isolated Al2O3(100) slab of 6 cation layers built from the θ phase (C2/m), orientation referred to a 11.8 Å × 2.9 Å × 5.6 Å cell, 2×1 periodic cell, after adsorption of 2 NH3 per 33 Å² on each face
functional: r2SCAN+rVV10
remark: not checked against measurements
average Bader charge of surface NH3 not bonded to any cation: -0.01 e
average M–NH3 bond length for surface NH3 coordinated to 1 cation: 2.07 Å
mean Bader charge of surface μ_1-NH3: 0.01 e
average metal–oxygen bond distance for surface O bonded to 3 cations: 1.88 Å
mean QTAIM charge of surface O with 3 nearest-neighbour cations: -1.66 e